DFT results

We ran r²SCAN on Ru4Au5 in I4/mmm and found that its incompressibility is 201 GPa.
We ran GGA-PBEsol on rhombohedral PtHgF6 (platinum mercury fluoride) in R-3 (on the lattice of NiHgF6) and found that its incompressibility is 72 GPa.
When cubic Ag-Pd-Zn compound AgPd2Zn in Fm-3m (started as Fm-3m) is calculated with GGA-PBEsol, the incompressibility is 161 GPa.
When Ti6NiBi2 in P-62m is calculated with r²SCAN, the incompressibility is 115 GPa.
When tetragonal Zr2FeIr2CoGa2 in P-4m2 is calculated with MACE-MPA-0 (machine-learned potential), the incompressibility is 180 GPa.
When rhombohedral Zr3NO in R-3 is calculated with MACE-MPA-0 (machine-learned potential), the incompressibility is 188 GPa.
We ran GGA-PBEsol on tetragonal ZrTiNi2Si2 (zirconium titanium nickel silicide) in P-4m2 (on the lattice of ZrTiPt2Si2) and found that its incompressibility is 74 GPa.
When monoclinic PbGeSi4N8 in Pm is calculated with GFN1-xTB (tight binding), the incompressibility is 137 GPa.
When cubic Pd-Cu-In compound PdCu4In in F-43m is calculated with MACE-MPA-0 (machine-learned potential), the incompressibility is 114 GPa.
We ran MACE-MPA-0 (machine-learned potential) on LuAlB2O6 in R-3 and found that its incompressibility is 177 GPa.
We ran r²SCAN+rVV10 on trigonal WPtSe2Te2 in P-3m1 (remark: doubtful: differences from other cells or methods may come from unequal k-meshes, smearings or other settings) and found that its incompressibility is 40 GPa.
When monoclinic Rh-Cu-Al compound RhCuAl4 in C2/m is calculated with MACE-MPA-0 (machine-learned potential), the incompressibility is 133 GPa.